With DFT-PBEsol, we obtain for wurtzite-type AlN with indium substituted on 16.7% and lanthanum on 16.7% of the cation sites (no applied stress, one SQS realization with cell contents Al$_{32}$In$_8$La$_8$N$_{48}$) a static k value perpendicular to the c-axis at fixed strain of 12.76 and a low-frequency dielectric constant for E ∥ c, clamped cell of 14.82. With DFT-PBEsol, we obtain for wurtzite GaN doped with Ca on 18.8% of cation sites and charge-compensated by vacancies on 6.25% of the N sites (no applied stress, one SQS realization with cell contents Ga$_{39}$Ca$_9$N$_{45}$) (remark: not checked against measurements; the gap is narrow, which makes responses unsure) a static k value perpendicular to the c-axis at fixed strain of 12.17 and a low-frequency dielectric constant for E ∥ c, clamped cell of 13.50. With DFT-r2SCAN, we obtain for wurtzite-type GaN with strontium substituted on 8.33% and zirconium on 8.33% of the cation sites (no applied stress, one SQS realization with cell contents Ga$_{40}$Sr$_4$Zr$_4$N$_{48}$) (remark: not checked against measurements) a static k value perpendicular to the c-axis at fixed strain of 11.09 and a low-frequency dielectric constant for E ∥ c, clamped cell of 13.01. Calculations on wurtzite-type GaN with magnesium substituted on 12.5% and tungsten on 4.17% of the cation sites (no applied stress, one SQS realization with cell contents Ga$_{40}$Mg$_6$W$_2$N$_{48}$) with DFT-r2SCAN (remark: not checked against measurements) yield a static k value perpendicular to the c-axis at fixed strain of 10.44 and a low-frequency dielectric constant for E ∥ c, clamped cell of 12.15.